| Crystal | Case | Theory | Remark | CQ(¹³⁷Ba) [MHz] | Site spin magnetisation (Voronoi-cell integration) [electrons] |
|---|---|---|---|---|---|
| m-hafnium(IV) oxide | Ba-for-Hf substitution neighboring a F-for-O substitution, charge 0, spin 1/2, on the O site with 3 Hf at a mean 2.08 Å, about C1 symmetry, nucleus: Ba with 1 F at 2.40 Å and 7 O at 2.40 to 3.25 Å, part of the defect, 4.43 Å from the atom with the most spin | PBEsol on HSE06 geometries | this charge is never the stable one | -112 | 0.027 |